First-principles data

We ran LAK on WC-type vanadium mononitride and found that its D(E) averaged from about 0.4 eV below to about 0.4 eV above E<sub>F</sub> is 0.171 states/eV per atom.

We ran PBEsol on tantalum at the scandium position in Sc-Zn-Ga-Al compound ScZnGaAl (Pmmm) (1-in-8 replacement) and found that its D(E) averaged from about 0.4 eV below to about 0.4 eV above E<sub>F</sub> is 0.305 states/eV per atom.

We ran r2SCAN on a neutral gallium monovacancy in Mn-Rh-Ga compound MnRh<sub>2</sub>Ga<sub>4</sub> (P4/mmm) (supercell of 28 atoms) and found that its D(E) averaged from about 0.4 eV below to about 0.4 eV above E<sub>F</sub> is 0.410 states/eV per atom, its spin polarization near the Fermi level is -6.54 %, its total magnetization of the cell is 0.348 Bohr magnetons and its maximum site-projected spin moment is 3.638 Bohr magnetons.

We ran optB88-vdW on the Y-Ta-Pd compound Y<sub>2</sub>TaPd<sub>9</sub> (P4/mmm) and found that its D(E) averaged from about 0.4 eV below to about 0.4 eV above E<sub>F</sub> is 0.185 states/eV per atom.

When oxygen at the nitrogen position (next to 3 Hf and 3 Zr) in Hf<sub>3</sub>Zr<sub>4</sub>TiN<sub>8</sub> (hafnium zirconium titanium nitride) (R-3m) (1-in-16 replacement) is calculated with r2SCAN, the D(E) averaged from about 0.4 eV below to about 0.4 eV above E<sub>F</sub> is 0.339 states/eV per atom.

We ran r2SCAN on titanium at the vanadium position in L12 VRh<sub>3</sub> (1-in-8 replacement) and found that its D(E) averaged from about 0.4 eV below to about 0.4 eV above E<sub>F</sub> is 0.668 states/eV per atom.

We ran HSE06 on rhenium at the silicon position in C54 titanium disilicide (1-in-24 replacement) and found that its D(E) averaged from about 0.4 eV below to about 0.4 eV above E<sub>F</sub> is 0.300 states/eV per atom.

When La<sub>2</sub>PdCuGe<sub>2</sub> (lanthanum palladium copper germanide) (P-6m2) is calculated with WC, the D(E) averaged from about 0.4 eV below to about 0.4 eV above E<sub>F</sub> is 0.689 states/eV per atom.

We ran SCAN+rVV10 on rhodium at the antimony position (site 1 of 3) in hexagonal Sb<sub>2</sub>Te (P-3m1) (1-in-24 replacement) and found that its D(E) averaged from about 0.4 eV below to about 0.4 eV above E<sub>F</sub> is 0.370 states/eV per atom.

When fluorine at the oxygen position (site 1 of 2) in Nb<sub>4</sub>O<sub>5</sub> (niobium oxide) (P4<sub>2</sub>/nmc) (1-in-20 replacement) is calculated with HSE06, the D(E) averaged from about 0.4 eV below to about 0.4 eV above E<sub>F</sub> is 0.140 states/eV per atom.

When La<sub>2</sub>Rh<sub>4</sub>AlGe<sub>3</sub> (lanthanum rhodium aluminum germanide) (P-4m2) is calculated with HSE06, the D(E) averaged from about 0.4 eV below to about 0.4 eV above E<sub>F</sub> is 0.506 states/eV per atom.

We ran HISS on palladium at the copper position in SrCuO<sub>2</sub> (strontium copper oxide) (Cmcm) (1-in-8 replacement) and found that its D(E) averaged from about 0.4 eV below to about 0.4 eV above E<sub>F</sub> is 0.128 states/eV per atom.

When a neutral ruthenium monovacancy in Ta-Ru-Co-Ga compound TaRuCoGa (F-43m) (supercell of 32 atoms) is calculated with r2SCAN+rVV10, the D(E) averaged from about 0.4 eV below to about 0.4 eV above E<sub>F</sub> is 0.380 states/eV per atom, the spin polarization near the Fermi level is 76.09 %, the total magnetization of the cell is 6.013 Bohr magnetons and the maximum site-projected spin moment is 1.137 Bohr magnetons.

We ran HISS on a neutral niobium monovacancy (site 1 of 2) in Ta<sub>5</sub>Nb<sub>3</sub>C<sub>8</sub> (tantalum niobium carbide) (P4/mmm) (supercell of 32 atoms) and found that its D(E) averaged from about 0.4 eV below to about 0.4 eV above E<sub>F</sub> is 0.251 states/eV per atom.

When Ag substituting for Fe in Ti2MnFePt2Al2 (P-4m2) (1 in 4) is calculated with r2SCAN (remark: doubtful: the run may have ended in a false, metastable or unconverged electronic or spin state), the D(E) averaged from about 0.4 eV below to about 0.4 eV above E<sub>F</sub> is 0.691 states/eV per atom, the spin polarization near the Fermi level is -20.21 %, the total magnetization of the cell is 17.59 Bohr magnetons and the maximum site-projected spin moment is 3.545 Bohr magnetons.

When neutral antisite silicon on the boron sublattice in T2-Ta<sub>5</sub>B<sub>2</sub>Si (supercell of 32 atoms) is calculated with HSE06, the D(E) averaged from about 0.4 eV below to about 0.4 eV above E<sub>F</sub> is 0.220 states/eV per atom.

We ran rev-vdW-DF2 on Y<sub>8</sub>Ge<sub>3</sub>SbTe<sub>4</sub> (R-3m) and found that its D(E) averaged from about 0.4 eV below to about 0.4 eV above E<sub>F</sub> is 0.231 states/eV per atom.

When copper at the zinc position in Sc-Au-Zn-Ga compound Sc<sub>4</sub>AuZnGa<sub>2</sub> (R-3m) (1-in-4 replacement) is calculated with r2SCAN, the D(E) averaged from about 0.4 eV below to about 0.4 eV above E<sub>F</sub> is 0.624 states/eV per atom.

When neutral antisite magnesium on the indium sublattice in Mg-Ir-In compound MgIr<sub>2</sub>In (Fm-3m) (supercell of 32 atoms) is calculated with r2SCAN+SOC, the D(E) averaged from about 0.4 eV below to about 0.4 eV above E<sub>F</sub> is 0.435 states/eV per atom.

We ran LDA on Cu substituting for Ga in Mo2GaC MAX phase (P63/mmc) (1 in 8) and found that its D(E) averaged from about 0.4 eV below to about 0.4 eV above E<sub>F</sub> is 0.574 states/eV per atom.

We ran r2SCAN on CaPtAs (calcium platinum arsenide) (P-6m2) (remark: doubtful) and found that its D(E) averaged from about 0.4 eV below to about 0.4 eV above E<sub>F</sub> is 0.392 states/eV per atom.

We ran HSE06 on the Ru-Ga-Al compound Ru<sub>3</sub>GaAl<sub>2</sub> (Cmmm) and found that its D(E) averaged from about 0.4 eV below to about 0.4 eV above E<sub>F</sub> is 0.608 states/eV per atom.

We ran HSE06 on molybdenum at the titanium position (site 1 of 2) in D024 TiPt<sub>3</sub> (P6<sub>3</sub>/mmc) (1-in-8 replacement) and found that its D(E) averaged from about 0.4 eV below to about 0.4 eV above E<sub>F</sub> is 0.319 states/eV per atom.

We ran PBEsol on a neutral aluminum monovacancy in Ni<sub>2</sub>AlO<sub>4</sub> (nickel aluminum oxide) (I4<sub>1</sub>/amd) (supercell of 28 atoms) and found that its D(E) averaged from about 0.4 eV below to about 0.4 eV above E<sub>F</sub> is 0.445 states/eV per atom, its spin polarization near the Fermi level is 87.10 %, its total magnetization of the cell is 9 Bohr magnetons and its maximum site-projected spin moment is 0.897 Bohr magnetons.

We ran HSE12s on selenium at the boron position in AlB2-type scandium diboride (1-in-16 replacement) and found that its D(E) averaged from about 0.4 eV below to about 0.4 eV above E<sub>F</sub> is 0.208 states/eV per atom.

When the neutral palladium self-interstitial in PtPdTeSe<sub>3</sub> (Pc) (supercell of 24 atoms) is calculated with optB88-vdW, the D(E) averaged from about 0.4 eV below to about 0.4 eV above E<sub>F</sub> is 0.384 states/eV per atom.

We ran r2SCAN on neutral antisite calcium on the bismuth sublattice in CaRuBi<sub>2</sub>O<sub>8</sub> (calcium ruthenium bismuth oxide) (P2/m) (supercell of 24 atoms) and found that its D(E) averaged from about 0.4 eV below to about 0.4 eV above E<sub>F</sub> is 0.315 states/eV per atom.

We ran HSE12 on Bi substituting for Sn (4-fold site) in Sr2Zn4GaSn3 (P-4m2) (1 in 12) and found that its D(E) averaged from about 0.4 eV below to about 0.4 eV above E<sub>F</sub> is 0.182 states/eV per atom.

When La4InSnGe4 (P4/m) is calculated with HSE06, the D(E) averaged from about 0.4 eV below to about 0.4 eV above E<sub>F</sub> is 0.339 states/eV per atom.

When Y3Rh4In7 (P-1) is calculated with HSE06, the D(E) averaged from about 0.4 eV below to about 0.4 eV above E<sub>F</sub> is 0.440 states/eV per atom.

When Ag<sub>6</sub>ZrSnSe<sub>8</sub> (silver zirconium tin selenide) (Amm2) is calculated with HSE06, the D(E) averaged from about 0.4 eV below to about 0.4 eV above E<sub>F</sub> is 0.550 states/eV per atom and the energy of mixing ΔE<sub>mix</sub> (reference states: Ag<sub>3</sub>SnSe<sub>4</sub> and Ag<sub>3</sub>ZrSe<sub>4</sub>, both in space group I-42m) is 5.386 meV per atom.

When Nb<sub>4</sub>Ru<sub>4</sub>CN<sub>3</sub> (I4mm) is calculated with r2SCAN+SOC, the D(E) averaged from about 0.4 eV below to about 0.4 eV above E<sub>F</sub> is 0.601 states/eV per atom and the energy of mixing ΔE<sub>mix</sub> (reference states: NbRuN and NbRuC, both in space group P4/nmm) is 2.209 meV per atom.